DFT results

crystal & symmetry & case & functional & remark & result \\
\hline
tetragonal strontium titanate & #140 & titanium-site osmium (OsTi), charge +3, spin 1/2, about C1 symmetry, nucleus: Ti with 6 O at 1.86 to 2.11 Å, 4.0 Å from the atom with the most spin, mean of 2 alike & HSE06 & hardly checked against measurements for such a metal; some of the distortion may be the host's own & isotropic part of the ⁴⁷Ti hyperfine tensor 0.58 MHz; dipolar hyperfine constant T for ⁴⁷Ti (A∥ = a_iso + 2T) -0.02 MHz \\
(2×1) reconstruction of clean Si(001) & - & reaction GeH3SiH3(g) → GeH2SiH3* + H* (dissociative adsorption) at neighbouring atoms of two dimers in one row (bare Si and bare Si), 2.36 nm² supercell & r2SCAN+rVV10 & not checked against measurements & E_ads before reaction (negative = bound) -0.74 eV; reaction energy ΔEr with respect to the isolated reactants -2.37 eV; reaction energy referenced to the separated reactants, for the most favourable site found -2.60 eV \\
ruthenium & #225 & uniaxial tension along [111] superimposed on a constant hydrostatic tensile stress of 2 GPa, other stress components relaxed, stress and strain relative to the hydrostatic state & RPBE & past the first instability in r2SCAN & true stress at 20% elongation 44.2 GPa; true stress at 22.5% elongation 43.3 GPa \\
amorphous In-Zn oxide (In:Zn = 1:5) & - & O atom (bonded to 1 In and 3 Zn; 3.28 Å from the defect) at interstitial H (charge +1; as a hydroxyl; nearest metals Zn at 2.3 Å, Zn at 2.3 Å, Zn at 2.6 Å, Zn at 2.6 Å and Zn at 2.7 Å) & r2SCAN & not checked against measurements; a learned potential made the glass; without the cell's charged background, about 0.2 eV higher per unit of positive charge; with the core hole its sign may differ & initial-state O 1s core-level shift (CLS) from the mean O binding energy in the defect-free film 0.48 eV; defect-induced initial-state shift in the O 1s binding energy of the same atom -0.13 eV \\
amorphous SiO2 surface carrying 4.1 × 10¹⁴ OH/cm² & - & band of the symmetric C-H stretch of CH3 bonded to O (3 modes per cell) at the reacting site before the step O-H* + O-Hf(OMe)3* → (O)2Hf(OMe)2* + MeOH (earlier: Hf(OMe)4 monomer binds at O-H and loses OMe as MeOH), cell area 1.5 nm² & r2SCAN+rVV10 & such values missed their lab check in r2SCAN+rVV10; one small patch, and a learned potential made the glass & intensity-weighted ⟨ν̃_harm⟩ 2982 cm⁻¹; Morse-corrected vibrational frequency 2849 cm⁻¹; harmonic band position after H → D exchange 2134 cm⁻¹ \\
wurtzite Al0.67Sc0.33N(0001) thin-film capacitor with its top and bottom Pt(111) electrodes shorted together & - & 8 cation planes, ordered alloy, rarer cation in zigzag chains, fcc Pt strained to fit, abrupt single-domain slab, top electrode terminated by an Ta plane in place of its first Pt plane, P pointing toward the top interface & PBEsol on r2SCAN+rVV10 geometries & not checked against measurements; an electrode reconstructed & shift of the top interface's electron barrier from the unmodified interface's -0.37 eV \\
amorphous 3:2:1 indium-gallium-zinc oxide & - & O atom (of a hydroxyl; neighbours Zn at 2.01 Å (which has 5 O), Zn at 2.09 Å (6 O), Zn at 2.40 Å (6 O); H at 0.965 Å; 0.97 Å from the defect) at interstitial H (charge -1; as a hydroxyl; nearest metals Zn at 2.4 Å, Zn at 2.6 Å, Ga at 2.7 Å, In at 2.7 Å and In at 3.0 Å) & r2SCAN & not checked against measurements; a learned potential made the glass; metals trap two of the electrons, and in HSE06 such forms are almost never as stable as charge +1; includes a lasting rearrangement of the glass; without the cell's charged background, about 0.2 eV higher per unit of positive charge; with the core hole its sign may differ & initial-state O 1s core-level shift (CLS) from the mean O binding energy in the defect-free film 0.02 eV; defect-induced initial-state shift in the O 1s binding energy of the same atom 0.10 eV \\
OsAl & Pm-3m & I trapped at a vacancy of Os, I next to 8 Al and 6 Os & r2SCAN & not checked against measurements; the lowest interstitial has a host atom off its site, which may take a high barrier to reach; the small cell strains the interstitial, raising its energy & ZPE-uncorrected E_bind(I_i–vacancy) with attraction taken as positive 7.46 eV; ZPE-corrected binding energy of interstitial iodine to the vacancy (positive for attraction) 7.47 eV \\
Si–N bond-breaking reaction in the etching of SiCN by aqueous OH⁻ with N(CH3)4⁺, modeled by the Si(CH2SiH3)(OH)2-NHSiH3 cluster & - & reactants plus 3 explicit H2O, preformed etchant complex conc. 1 M, associative mechanism, alt. to lowest path found & LC-ωPBE-D3(BJ)/SMD//B3LYP-D4 & this method missed its lab check; ωB97M-V's Si-N barriers are far below those from measured etch rates & Gibbs free energy barrier at 25 °C (largest rise from the reactants or any preceding minimum) 70.1 kJ/mol \\
one Bi atom on free-standing monolayer 1H-MoTe2 with O in place of one Te of the upper face & - & - & HSE06+rVV10 on r2SCAN+rVV10 geometries & not checked against measurements; assumes that the spin changes freely & permeation barrier through the sheet from the upper side, relative to the adsorption site where the atom lands 2.68 eV; energy barrier for penetration through the sheet from below, measured from the landing site 2.46 eV \\
O absorbed interstitially just under the (111) surface of Rh & - & weakest-bound O at 14.2 atoms/nm² (8/cell), most stable subsurface site at depth ≤ 2.15 Å, others still adsorbed & r2SCAN+rVV10 on rescaled rev-vdW-DF2 geometries & the same calculation in rev-vdW-DF2 missed its lab check on pure metals; the slab may have a lower magnetic state & E − E(O on surface) 1.42 eV \\
the aqueous cleavage of the Si-N bond of Si(CH3)2(NH2)-NHSiH3 (a cluster model of SiCN) by H2F3⁻ & - & 3 further explicit waters, etchant at 1 mol/L, associative path & ωB97M-V/SMD//B3LYP-D4 & this method missed its lab check; probably overstates the barrier, as another protonated group would leave first; ωB97M-V's Si-N barriers are far below those from measured etch rates & gas-phase electronic contribution to the activation free energy at 25 °C 72.0 kJ/mol; continuum solvation contribution to the Gibbs energy of activation at 25 °C -39.8 kJ/mol; vibrational zero-point term in the activation Gibbs energy at T = 25 °C 7.5 kJ/mol; thermal enthalpy component of the free energy barrier at 25 °C -2.9 kJ/mol; −TΔS contribution to ΔG‡ at 25 °C 6.3 kJ/mol \\
vanadium disilicide & #180 & interstitial fluorine (F_i) diffusion, along [001], the fastest diffusion direction, p(HF) = p(H2) = 1 bar, assuming a dilute solution and no compound formation & PBEsol + harmonic transition-state theory on rescaled r2SCAN geometries and vibrations & not checked against measurements; reaching this path from the most stable site may cost more & base-10 logarithm of the permeability in atoms per meter per second at 100 °C -45.7; base-10 logarithm of the permeability in atoms per meter per second at 400 °C -17.5; base-10 logarithm of the permeability in atoms per meter per second at 800 °C -4.3 \\
a-InZnO (In:Zn = 1:1) & - & In atom (bonded to 6 O; 3.33 Å from the defect) at interstitial H (charge -1; as H on metal; nearest metals Zn at 1.6 Å, Zn at 1.7 Å, In at 3.3 Å, Zn at 3.5 Å and In at 3.6 Å) & r2SCAN & not checked against measurements; a learned potential made the glass; usually not the lowest form at this charge; without the cell's charged background, about 0.2 eV higher per unit of positive charge; with the core hole its sign may differ & initial-state In 1s core-level shift (CLS) from the mean In binding energy in the defect-free film -0.04 eV; defect-induced initial-state shift in the In 1s binding energy of the same atom -0.02 eV \\
amorphous HfO2 between Ti3AlC(001) electrodes & - & Ti atom (bonded to 1 H at 1.96 Å, 1 O at 2.04 Å, 1 C at 2.12 Å and 3 Al at 2.73 to 3.21 Å; bonded to the added H; in the electrode's outer plane) at interstitial H (0.9 Å outside the electrode's outer plane) in a stack & PBEsol ΔSCF on r2SCAN geometries & atoms' shifts narrowly missed their lab check; one small model of the interface; the stack's own moments are left out & Ti 2p binding energy shift with respect to the same atom without the defect -0.04 eV; Ti 2p core-level shift in the initial-state approximation, with respect to the same atom in the absence of the defect -0.08 eV; final-state (screening) contribution to the Ti 2p binding energy shift relative to the same atom in the defect-free structure 0.04 eV \\
bare TiN(100) surface & - & ordered monolayer of the phosphonic acid C11H26NO3P (R-PO(OH)2 → RPO3H* + ½ H2, R = 11-aminoundecyl), molecules packed at 3.2 per nm², 2 to a cell & r2SCAN+rVV10 on rev-vdW-DF2 geometries & not checked against measurements & average reaction energy per adsorbate (uncoated surface and gas as reference, negative = favourable) -4.27 eV; Φ_bare 2.79 eV \\